Calculated properties

1. RhAsTe(010) surface [Pca2<sub>1</sub>], 12.3 Å film: HSE calculated min. direct gap 0.985 eV
2. MgHN [Ama2], (110) surface, 8.8 Å film: GGA-PBEsol specific surface energy 1.05 J m-2